Formula	Space group	Case	Method	Result
La3MgAlS7	P6_3	-	DFT (r2SCAN)	ΔH_f -2.16 eV atom⁻¹
Ti3Sn7O20	Cmmm	-	r²SCAN+rVV10	G 103 GPa; elastic modulus 268 GPa
Bi5S7	C2/m	(201) surface	r²SCAN+rVV10	work function Φ 3.97 eV
UPt2Zn4	P4_2/mnm	(110) face	DFT (r2SCAN)	E_surf 1.25 J/m²
γ-GaSe	R3m	-	vdW-DF3-opt2	net spin moment 0.00 μ_B/atom
tetradymite Bi2Te2S	-	(0001) face	HSE06, as a correction to r²SCAN+rVV10	HSE06-calculated ionization energy (IE) 5.24 eV; electron affinity χ calculated with HSE06 4.57 eV
In7IrSe20	P1	-	r²SCAN+rVV10	D_calc 5.50 g/cm³; decomposition energy (negative if stable) 102 meV atom⁻¹; cohesive energy per atom 3.23 eV atom⁻¹
Co5Pt4	I4/mmm	-	r²SCAN, from the Fermi surface	⟨ħω_p⟩ 5.55 eV
MnFeB3	Cmcm	(010) face	RPBE	E_ads(N) from RPBE 0.88 eV
NaCd2InTe4	I-42m	-	hybrid DFT (HSE06)	computed lowest direct bandgap 1.76 eV
Sc2(SeO3)3	P6_3/m	-	hybrid DFT (HSE06)	computed lowest direct bandgap 5.91 eV
DyFeB	P4/nmm	-	r²SCAN+rVV10	volume 15.5 A^3/atom
V3W2O12	Pbcn	-	DFT (r2SCAN)	volume 15.9 A^3/atom
Sm3GaC	Pnma	-	DFT (r2SCAN)	D_calc 7.24 g/cm³; decomposition energy (negative if stable) -20 meV atom⁻¹; density of states at the Fermi level 0.09 per eV per atom
Gd3FeO6	Cmc2_1	-	r²SCAN+U	volume 13.9 A^3/atom
pyrochlore Ce2Nd2O7	-	-	hybrid DFT (HSE06)	volume 15.3 A^3/atom